DFT results

- tetragonal Cd2AsI in I-42d, #122: HSE06+D3 atomic volume 32.4 Å^3/atom
- NaLi2PO4 in Pmn21: r²SCAN incompressibility 68 GPa